Pb3ZrTi2O9 [Pm] | revPBE (remark: doubtful) | hole conductivity effective mass (directional harmonic mean): 0.531 m_0
Cu2InAlO4 [C2/m, no. 12], uniaxial strain ∥ [010]: +0.8% | LDA (remark: doubtful) | hole conductivity effective mass (directional harmonic mean): 2.734 m_0
Be2GaN2Cl [P-6m2, no. 187], lattice parameters set to Be2LuN2Cl values | MS2 (remark: doubtful) | hole conductivity effective mass (directional harmonic mean): 0.867 m_0
Ga5Al3Se8 [P3m1, no. 156], (0001) in-plane biaxial strain of +1% | PBE+D3(BJ) | hole conductivity effective mass (directional harmonic mean): 0.284 m_0 | energy relative to the unstrained structure: 1.675 meV/atom | average in-plane stress (tensile positive): 1.081 GPa
dirubidium telluride [P63/mmc, no. 194], at p = 1.5 GPa | LDA | hole conductivity effective mass (directional harmonic mean): 0.392 m_0
anatase-type ZrO2 [I41/amd], -3% biaxial strain in the (110) plane, other dimensions held | PBEsol (remark: doubtful) | hole conductivity effective mass (directional harmonic mean): 1.095 m_0
ScAlN2 [R-3m, no. 166], uniaxial strain ∥ [11-20]: +2% | optB88-vdW | hole conductivity effective mass (directional harmonic mean): 0.490 m_0 | energy relative to the unstrained structure: 4.364 meV/atom | σ (uniaxial, tension positive): 6.872 GPa
Cd3HgZn2S6 [Cm, no. 8], uniaxial strain ∥ [100]: +1.2% | PBE | hole conductivity effective mass (directional harmonic mean): 0.318 m_0 | energy relative to the unstrained structure: 0.568 meV/atom | σ (uniaxial, tension positive): 0.702 GPa
rhombohedral lanthanum aluminum oxide, uniaxial strain ∥ [11-20]: +2.25% | PBEsol (remark: doubtful) | hole conductivity effective mass (directional harmonic mean): 1.047 m_0
Pb7S6Se [C2/m, no. 12], uniaxial strain ∥ [001]: -1% | PBE (remark: doubtful) | hole conductivity effective mass (directional harmonic mean): 0.144 m_0
SnGeS2 [Cm, no. 8] | PBE (remark: doubtful: the gap is so narrow that the bands may be inverted) | hole conductivity effective mass (directional harmonic mean): 0.216 m_0
rutile TiO2 [P42/mnm], -2.4% uniaxial strain along [001], other dimensions held | PBE | hole conductivity effective mass (directional harmonic mean): 5.386 m_0 | energy relative to the unstrained structure: 9.809 meV/atom | σ (uniaxial, tension positive): -12.13 GPa; vs expt.: unstrained TiO2 (anatase, I41/amd): hole mass = 0.8 m_e
ZrTiCo2As2 [P-4m2, no. 115] | r²SCAN+rVV10 | hole conductivity effective mass (directional harmonic mean): 1.062 m_0
SnSiGe2O8 [P2/m, no. 10], [001], [010] shear strain component = +1.12% | LDA | hole conductivity effective mass (directional harmonic mean): 1.434 m_0 | energy relative to the unstrained structure: 0.553 meV/atom | shear stress: 1.698 GPa
beta-Si3N4 [P63/m], +3.6% uniaxial strain along [1-100], other dimensions held | PBEsol | hole conductivity effective mass (directional harmonic mean): 1.035 m_0 | energy relative to the unstrained structure: 16.63 meV/atom | σ (uniaxial, tension positive): 13.84 GPa
YScInN3 [P3m1] | PBE (remark: doubtful) | hole conductivity effective mass (directional harmonic mean): 0.427 m_0